First-principles data

Crystal & Case & Functional & Remark & Shortest C-H bond distance [angstrom] & Length of the longest carbon–hydrogen bond [angstrom] & Bonded C–C distance [angstrom] & Perpendicular height above the outermost heavy atom of the adsorbate-free substrate [angstrom] \\
\hline
silylated SiO2 (α-cristobalite, (101) face) with 2.4 –OSi(CH₃)₃ and 2.4 residual OH per nm² & C atom (in C4H8O; bonded to 2 H and 2 C; one of 2 alike) of reacted butanal (turned into C5H11O (with CH3 from the slab, on Si)), adsorbed at a surface density of 0.61 × 10¹⁴ per cm² & r²SCAN+rVV10 & one of several forms of this termination; other products may be lower & 1.09 & 1.10 & 1.52 & 2.3 \\
Ru(0001) (clean surface) & C atom (bonded to 3 H and C) of intact adsorbed RuCpEt(CO)2, adsorbed at a surface density of 0.99 × 10¹⁴ per cm² & r²SCAN+rVV10 & at best metastable, as a reacted form is lower & 1.09 & 1.10 & 1.51 & 4.5 \\